First-principles data

non-crystalline InGaZnO4, O atom (bonded to 1 In and 2 Ga; 2.73 Å from the defect) at interstitial H (charge -1; as H on metal; nearest metals Ga at 1.6 Å, Zn at 1.8 Å, Zn at 2.9 Å, Zn at 3.2 Å and Zn at 3.3 Å) by r2SCAN meta-GGA (remark: not checked against measurements; a learned potential made the glass; the structure isn't a minimum in HSE06; usually not the lowest form at this charge; without the cell's charged background, about 0.2 eV higher per unit of positive charge; with the core hole its sign may differ) -> O 1s XPS binding energy shift (initial-state approximation) referenced to the mean of all O sites in the defect-free film -0.32 eV, initial-state O 1s core-level binding energy shift relative to the same atom in the defect-free structure -0.20 eV
amorphous SiO2 with 4.1 Si-CH3 per nm², O atom (in C5H8O2; bonded to H and C) of reacted acetylacetone (enol) (turned into C6H11O2 (with CH3 from the slab, on Si)), coverage 0.69 per nm² by PBEsol ΔSCF on r²SCAN+rVV10 geometries (remark: its lab check passed, but had no case like this; one small patch, and a learned potential made the glass; other products may be lower) -> O 1s BE (vs. E_vac of the adsorbate-free surface, one-point calibration to experiment) 537.56 eV, O 1s BE shift from the substrate signal 0.25 eV